Computed values

crystal; symmetry; theory; remark; magnetization M [Bohr magnetons per atom]
monoclinic Bi2Te3O12; C2/c; DFT (r2SCAN); -; 0.0
orthorhombic CuInSnS4; Imma; DFT (r2SCAN); -; 0.0
Hf5Os6Ga2; I4/mmm; DFT (r2SCAN); -; 0.0
rhombohedral KMn2(PO4)3; R-3; r2SCAN+U; -; 0.0
tetragonal Na2LaNbO5; P4/nmm; DFT (r2SCAN); -; 0.0
orthorhombic NbReSi2; Pbam; DFT (r2SCAN); -; 0.0
tetragonal TiNb3Al8; P4/mmm; DFT (r2SCAN); the magnetic order is undecided; 0.0
monoclinic CaLaCuGaO5; Cm; DFT (r2SCAN); -; 0.0
Ta3Mo3S2; Amm2; r2SCAN+rVV10; -; 0.0
TlGa3N4; I-42m; hybrid DFT (HSE06); -; 0.0
trigonal ordered Cs0.5RbK0.5TeO3; P-3; r2SCAN+rVV10; -; 0.0
triclinic Er8BeAl7O24; P1; r2SCAN0; "4f moments left out; the magnetic order is undecided"; 0.0
monoclinic Cu3Ga2IrO6; C2/m; DFT (r2SCAN); -; 0.0
tetragonal HfZr2Ga; P4/mmm; DFT (r2SCAN); -; 0.0
rhombohedral MgPt3; R-3m; DFT (r2SCAN); -; 0.0
hexagonal ZrMnSi; P-62m; DFT (r2SCAN); -; 0.9
orthorhombic HgW4S8; Amm2; DFT (r2SCAN); -; 0.0
hexagonal TaPd3; P6_3/mmc; DFT (LDA); -; 0.0
orthorhombic Sc2TeSe2; Immm; r2SCAN+rVV10; -; 0.0
triclinic Sr16OsW7O40; P1; r2SCANh; the magnetic order is undecided; 0.0
Sr4GeTe2; I-42d; r2SCAN+rVV10; -; 0.0
K2MgTe2; P-4m2; r2SCAN+rVV10; -; 0.0
monoclinic Zn2P2O7; C2/c; DFT (r2SCAN); -; 0.0
trigonal BaBAsO5; P3_121; hybrid DFT (HSE06); -; 0.0
trigonal MgBe2P2; P-3m1; DFT (r2SCAN); -; 0.0
pyrochlore Ho2Ti2O7; -; DFT (r2SCAN); 4f moments left out; 0.0
rhombohedral Nd6ScMg22; R3m; DFT (r2SCAN); 4f moments left out; 0.0
trigonal TaNbSnC; P-3m1; DFT (r2SCAN); -; 0.0
Pd5Se2; C2/c; DFT (r2SCAN); -; 0.0
tetragonal CaAg4PbBi2Cr16O56; I4; DFT (r2SCAN); -; 0.0
Ti3Ta18Nb3Hg5Cd; Cmm2; DFT (r2SCAN); -; 0.0
Sc2ZrTe4; P21/m; r2SCAN+rVV10; -; 0.0